DFT results

| compound | space group | case | method | DOS effective mass m*_d of electrons with HSE06 band energies [m₀] |
|---|---|---|---|---|
| LiKSe | P4/nmm, #129 | carriers: electrons | PBEsol, with HSE06's band energies | 0.29 |
| LiKTe | P4/nmm, #129 | carriers: electrons | PBEsol, with HSE06's band energies | 0.25 |